DFT results

compound, case, theory, remark, "core-level O 1s binding energy (from the vacuum level of the adsorbate-free surface, calibrated to one measured line) [eV]", core-level O 1s binding-energy shift (relative to the substrate's own line) [eV]
α-cristobalite SiO2(101) with 4.9 single silanols per nm², "surface O atom (bonded to Si, and to Sb of the adsorbate; 0.3 Å below the adsorbate-free surface's top heavy atom) beside the adsorbed product of the step O-SbCl2* + H → O-SbCl* + HCl (earlier: SbCl3 binds at O-H and loses Cl as HCl), coverage 0.61 per nm²", HSE06 ΔSCF on r2SCAN+rVV10 geometries, "its lab check passed, but had no case like this; the product may have lower forms; less sure, as electrons probably drifted into a level that the hole pulls down", 537.08, -0.88
"hydroxyl-terminated monoclinic HfO2 (-111) (terminal OH: 2.3 nm⁻², bridging OH: 2.3 nm⁻², H2O: 2.3 nm⁻²)", "surface O atom (bonded to H and Hf, and to Hf of the adsorbate; donating an H bond to O; 0.3 Å below the adsorbate-free surface's top heavy atom; one of 2 alike) beside reacted Hf(NEtMe)4 (turned into C12H33HfN4 (with H from the slab, on Hf and O)), surface concentration Γ = 0.76 nm⁻²", HSE06 ΔSCF on r2SCAN+rVV10 geometries, "its lab check passed, but had no case like this; other products may be lower", 535.73, 1.01